PBE+D3(BJ) run on Sn2La3Ca3 (Pmmm) finished: calculated E_gap = 0.00 eV
HSE06 run on ScPb2AsO6 (Fm-3m) finished: calculated E_gap = 4.29 eV
HSE06@PBE run on GeS, sheet, +0.5% biaxial strain in its plane finished: calculated E_gap = 1.99 eV
PBEsol run on HfCo2Si (P4/mmm), -0.5% uniaxial strain along [110] finished: calculated E_gap = 0.00 eV